Simulation summary

Calculations on a slab model of the monoclinic ZrO2 (001) surface (P21/c, free-standing, 6 cation layers) (2×1 in-plane supercell, bare slab, 2 Gd replacing Zr plus 1 O vacancy in a 54 Å² cell, dopants in the topmost cation layer) with r2SCAN+rVV10 (remark: not checked against measurements) yield a mean effective coordination number (ECoN) of Gd of 4.7, a ⟨d_bond⟩ of Gd of 2.243 Å, a mean net atomic charge of Gd from Bader analysis of 2.08 e, a minimum Gd–Gd separation of 4.14 Å, a nearest oxygen vacancy–gadolinium distance of 2.37 Å and an avg. bond-vector change (far from dopants) of 0.05 Å.

With r2SCAN+rVV10, we obtain for a slab model of the monoclinic Hf0.5Zr0.5O2 (001) surface (P21/c, free-standing, 6 cation layers) (alternate Hf and Zr planes, 2×1 cell, no passivation, 2 Gd for Hf and 1 V_O per 53 Å² of cell area, dopants in the innermost layers) (remark: not checked against measurements) a mean effective coordination number (ECoN) of Gd of 6.5, a ⟨d_bond⟩ of Gd of 2.323 Å, a mean net atomic charge of Gd from Bader analysis of 2.13 e, a minimum Gd–Gd separation of 4.87 Å, a nearest oxygen vacancy–gadolinium distance of 2.17 Å and an avg. bond-vector change (far from dopants) of 0.14 Å.